{"formula": "rhombohedral barium titanium oxide", "sg": "R3m, #160", "case": "lead substitutional on barium", "xc": "hybrid DFT (HSE06)", "nearest-neighbour Pb–O distance, charge state +2 [Å]": 2.16, "lead displacement from the lattice site in the +2 charge state [Å]": 0.74, "nearest-neighbour Pb–O distance, charge state 0 [Å]": 2.50, "lead displacement from the lattice site in the 0 charge state [Å]": 0.26}